First-principles data

compound	symmetry	functional	remark	result
Nb3Mo2Ru	P-3m1	DFT (r2SCAN)	-	intermediate principal plasma energy normalized to the largest 0.96; flat-surface absorptance averaged over the solar spectrum 34 %; visible light transmission (VLT) at 200 nm film thickness 0.00 %; plasmonic quality factor −ε<sub>1</sub>/ε<sub>2</sub> at 555 nm 0.13; 555 nm reflectivity 63 %; variation of reflectance R with polarisation at 555 nm 1 points
La3Te2S	P-3m1	r2SCAN+rVV10	-	intermediate principal plasma energy normalized to the largest 0.89; flat-surface absorptance averaged over the solar spectrum 51 %; visible light transmission (VLT) at 10 nm film thickness 73 %; plasmonic quality factor −ε<sub>1</sub>/ε<sub>2</sub> at 633 nm 0.05; 633 nm reflectivity 27 %; variation of reflectance R with polarisation at 633 nm 7 points
V<sub>3</sub>Te	Pm-3n, cubic	DFT (r2SCAN)	-	intermediate principal plasma energy normalized to the largest 1; flat-surface absorptance averaged over the solar spectrum 37 %; visible light transmission (VLT) at 10 nm film thickness 12 %; plasmonic quality factor −ε<sub>1</sub>/ε<sub>2</sub> at 633 nm 0.058; 633 nm reflectivity 66 %; variation of reflectance R with polarisation at 633 nm 0 points
Fe2Co3Al	Cmmm	DFT (r2SCAN)	-	intermediate principal plasma energy normalized to the largest 0.93; flat-surface absorptance averaged over the solar spectrum 42 %; visible light transmission (VLT) at 10 nm film thickness 20 %; plasmonic quality factor −ε<sub>1</sub>/ε<sub>2</sub> at 300 nm 0.59; 300 nm reflectivity 57 %; variation of reflectance R with polarisation at 300 nm 1 points
V2GaC	P63/mmc	DFT (r2SCAN)	-	intermediate principal plasma energy normalized to the largest 1; flat-surface absorptance averaged over the solar spectrum 48 %; visible light transmission (VLT) at 10 nm film thickness 20 %; plasmonic quality factor −ε<sub>1</sub>/ε<sub>2</sub> at 633 nm 0.00; 633 nm reflectivity 48 %; variation of reflectance R with polarisation at 633 nm 6 points
La<sub>3</sub>ZnSi<sub>3</sub>	Cmcm, orthorhombic	DFT (r2SCAN)	-	intermediate principal plasma energy normalized to the largest 0.88; flat-surface absorptance averaged over the solar spectrum 48 %; visible light transmission (VLT) at 200 nm film thickness 0.00 %; plasmonic quality factor −ε<sub>1</sub>/ε<sub>2</sub> at 555 nm 0.00; 555 nm reflectivity 51 %; variation of reflectance R with polarisation at 555 nm 5 points
Pr2Zn3Ge6	Cmcm	DFT (r2SCAN)	-	intermediate principal plasma energy normalized to the largest 0.95; flat-surface absorptance averaged over the solar spectrum 44 %; visible light transmission (VLT) at 10 nm film thickness 16 %; plasmonic quality factor −ε<sub>1</sub>/ε<sub>2</sub> at 633 nm 0.00; 633 nm reflectivity 54 %; variation of reflectance R with polarisation at 633 nm 7 points
MnFe<sub>4</sub>Ga	P-3m1, trigonal	DFT (r2SCAN)	-	intermediate principal plasma energy normalized to the largest 0.97; flat-surface absorptance averaged over the solar spectrum 40 %; visible light transmission (VLT) at 10 nm film thickness 26.8 %; plasmonic quality factor −ε<sub>1</sub>/ε<sub>2</sub> at 555 nm 0.18; 555 nm reflectivity 53 %; variation of reflectance R with polarisation at 555 nm 5 points
ZrNi<sub>4</sub>Zn	F-43m, cubic	DFT (r2SCAN)	-	intermediate principal plasma energy normalized to the largest 1; flat-surface absorptance averaged over the solar spectrum 37 %; visible light transmission (VLT) at 10 nm film thickness 29 %; plasmonic quality factor −ε<sub>1</sub>/ε<sub>2</sub> at 800 nm 0.361; 800 nm reflectivity 69 %; variation of reflectance R with polarisation at 800 nm 0 points
MnVS3	P21/m	DFT (r2SCAN)	-	intermediate principal plasma energy normalized to the largest 0.61; flat-surface absorptance averaged over the solar spectrum 63 %; visible light transmission (VLT) at 10 nm film thickness 45 %; plasmonic quality factor −ε<sub>1</sub>/ε<sub>2</sub> at 633 nm 0.00; 633 nm reflectivity 34 %; variation of reflectance R with polarisation at 633 nm 10 points
Ca<sub>2</sub>TlPb<sub>5</sub>	Pbam, orthorhombic	r2SCAN+rVV10	-	intermediate principal plasma energy normalized to the largest 1; flat-surface absorptance averaged over the solar spectrum 19 %; visible light transmission (VLT) at 10 nm film thickness 22 %; plasmonic quality factor −ε<sub>1</sub>/ε<sub>2</sub> at 1550 nm 0.20; 1550 nm reflectivity 79 %; variation of reflectance R with polarisation at 1550 nm 3 points
Th<sub>2</sub>Rh<sub>2</sub>Cd	P4/mbm, tetragonal	DFT (r2SCAN)	-	intermediate principal plasma energy normalized to the largest 0.86; flat-surface absorptance averaged over the solar spectrum 38 %; visible light transmission (VLT) at 10 nm film thickness 22 %; plasmonic quality factor −ε<sub>1</sub>/ε<sub>2</sub> at 633 nm 0.21; 633 nm reflectivity 60 %; variation of reflectance R with polarisation at 633 nm 2 points
V<sub>3</sub>Te<sub>2</sub>	I4/mmm, tetragonal	r2SCAN+rVV10	-	intermediate principal plasma energy normalized to the largest 0.98; flat-surface absorptance averaged over the solar spectrum 48 %; visible light transmission (VLT) at 10 nm film thickness 22 %; plasmonic quality factor −ε<sub>1</sub>/ε<sub>2</sub> at 633 nm 0.00; 633 nm reflectivity 52 %; variation of reflectance R with polarisation at 633 nm 5 points
Sc<sub>5</sub>Pt<sub>2</sub>Sb	I4/mcm, tetragonal	DFT (r2SCAN)	-	intermediate principal plasma energy normalized to the largest 0.71; flat-surface absorptance averaged over the solar spectrum 47 %; visible light transmission (VLT) at 10 nm film thickness 41 %; plasmonic quality factor −ε<sub>1</sub>/ε<sub>2</sub> at 633 nm 0.24; 633 nm reflectivity 52 %; variation of reflectance R with polarisation at 633 nm 7 points
PrNiSb	P6<sub>3</sub>/mmc, hexagonal	DFT (r2SCAN)	-	intermediate principal plasma energy normalized to the largest 1; flat-surface absorptance averaged over the solar spectrum 54 %; visible light transmission (VLT) at 200 nm film thickness 0.00 %; plasmonic quality factor −ε<sub>1</sub>/ε<sub>2</sub> at 555 nm 0.00; 555 nm reflectivity 36 %; variation of reflectance R with polarisation at 555 nm 15 points
NbN	Fm-3m	DFT (r2SCAN)	-	intermediate principal plasma energy normalized to the largest 1; flat-surface absorptance averaged over the solar spectrum 10 %; visible light transmission (VLT) at 10 nm film thickness 33 %; plasmonic quality factor −ε<sub>1</sub>/ε<sub>2</sub> at 633 nm 3.59; 633 nm reflectivity 90 %; variation of reflectance R with polarisation at 633 nm 0 points
Fe5Sn	P-3m1	r2SCAN+rVV10	-	intermediate principal plasma energy normalized to the largest 1; flat-surface absorptance averaged over the solar spectrum 39 %; visible light transmission (VLT) at 10 nm film thickness 29 %; plasmonic quality factor −ε<sub>1</sub>/ε<sub>2</sub> at 633 nm 0.27; 633 nm reflectivity 56 %; variation of reflectance R with polarisation at 633 nm 2 points
Li<sub>3</sub>Cd<sub>8</sub>	R-3m, rhombohedral	r2SCAN+rVV10	-	intermediate principal plasma energy normalized to the largest 1; flat-surface absorptance averaged over the solar spectrum 24 %; visible light transmission (VLT) at 10 nm film thickness 15 %; plasmonic quality factor −ε<sub>1</sub>/ε<sub>2</sub> at 633 nm 0.38; 633 nm reflectivity 67 %; variation of reflectance R with polarisation at 633 nm 0 points
Nb<sub>2</sub>Se	P4/nmm, tetragonal	r2SCAN+rVV10	-	intermediate principal plasma energy normalized to the largest 1; flat-surface absorptance averaged over the solar spectrum 44 %; visible light transmission (VLT) at 10 nm film thickness 27 %; plasmonic quality factor −ε<sub>1</sub>/ε<sub>2</sub> at 633 nm 0.00; 633 nm reflectivity 52 %; variation of reflectance R with polarisation at 633 nm 5 points
Y2GeAs	R-3m	r2SCAN+rVV10	-	intermediate principal plasma energy normalized to the largest 1; flat-surface absorptance averaged over the solar spectrum 52 %; visible light transmission (VLT) at 10 nm film thickness 49 %; plasmonic quality factor −ε<sub>1</sub>/ε<sub>2</sub> at 633 nm 0.09; 633 nm reflectivity 43 %; variation of reflectance R with polarisation at 633 nm 1 points
Cu<sub>2</sub>HgGeTe<sub>4</sub>	I-4, tetragonal	DFT (r2SCAN)	only rough, in a semimetal	intermediate principal plasma energy normalized to the largest 0.99
VNi<sub>2</sub>P<sub>3</sub>	Pnma, orthorhombic	DFT (r2SCAN)	-	intermediate principal plasma energy normalized to the largest 0.98; flat-surface absorptance averaged over the solar spectrum 45 %; visible light transmission (VLT) at 10 nm film thickness 21 %; plasmonic quality factor −ε<sub>1</sub>/ε<sub>2</sub> at 633 nm 0.00; 633 nm reflectivity 51 %; variation of reflectance R with polarisation at 633 nm 4 points
Ti<sub>3</sub>Si<sub>2</sub>	P4/mbm, tetragonal	DFT (r2SCAN)	-	intermediate principal plasma energy normalized to the largest 0.68; flat-surface absorptance averaged over the solar spectrum 47 %; visible light transmission (VLT) at 10 nm film thickness 27 %; plasmonic quality factor −ε<sub>1</sub>/ε<sub>2</sub> at 633 nm 0.00; 633 nm reflectivity 50 %; variation of reflectance R with polarisation at 633 nm 2 points
211 MAX phase Ta<sub>2</sub>AlC	-	DFT (r2SCAN)	-	intermediate principal plasma energy normalized to the largest 1; flat-surface absorptance averaged over the solar spectrum 47 %; visible light transmission (VLT) at 200 nm film thickness 0.00 %; plasmonic quality factor −ε<sub>1</sub>/ε<sub>2</sub> at 555 nm 0.00; 555 nm reflectivity 45 %; variation of reflectance R with polarisation at 555 nm 2 points